Q: What does r2SCAN give for monoclinic Cr2SeS2 [C2/c, #15]?
A: The mh* along the heaviest direction is 1.07 m₀, the energy separation between the highest and second-highest valence bands at the VBM k-point is 0.42 eV, the minimum interband spacing to the next-higher band over near-edge electron states is 0.21 eV and the minimum VB1–VB2 splitting over states near the VBM is 0.33 eV.

Task: estimate the r2SCAN result for orthorhombic PbHfO3 (lead hafnate) [Ima2, #46].
Answer: mh* along the heaviest direction 1.65 m₀, energy separation between the highest and second-highest valence bands at the VBM k-point 0.56 eV, minimum interband spacing to the next-higher band over near-edge electron states 1.25 eV and minimum VB1–VB2 splitting over states near the VBM 0.44 eV

Task: estimate the r2SCAN+rVV10 result for rhombohedral HfCa2P2Br2 [R-3m, #166] (remark: or more).
Answer: mh* along the heaviest direction 50 m₀

Task: estimate the r2SCAN result for orthorhombic CuLiO [Cmme, #67].
Answer: mh* along the heaviest direction 1.92 m₀ and energy separation between the highest and second-highest valence bands at the VBM k-point 1.13 eV

Q: What does r2SCAN+rVV10 give for trigonal Mg2SrN2 [P-3m1, #164]?
A: The mh* along the heaviest direction is 1.27 m₀, the energy separation between the highest and second-highest valence bands at the VBM k-point is 0.02 eV, the minimum interband spacing to the next-higher band over near-edge electron states is 2.13 eV, the minimum VB1–VB2 splitting over states near the VBM is 0.00 eV and the limited electron density-of-states effective mass is 1.04 m₀.

Task: estimate the r2SCAN result for trigonal Nb2In4O7 [P-3m1, #164].
Answer: mh* along the heaviest direction 2.17 m₀, energy separation between the highest and second-highest valence bands at the VBM k-point 0.15 eV, minimum interband spacing to the next-higher band over near-edge electron states 0.86 eV, minimum VB1–VB2 splitting over states near the VBM 0.07 eV, magnitude of the exchange splitting of the conduction band edge 0.00 eV and depth of the highest opposite-spin valence state below the valence band maximum 0.00 eV

Task: estimate the a calculation of effective masses (r2SCAN on HSE06+D3's structure, without spin-orbit coupling) result for tetragonal Zn2SeBr2 [P-4m2, #115] (remark: or more).
Answer: mh* along the heaviest direction 50 m₀

Task: estimate the r2SCAN+rVV10 result for monoclinic ScTeCl [C2/m, #12] (remark: or more).
Answer: mh* along the heaviest direction 50 m₀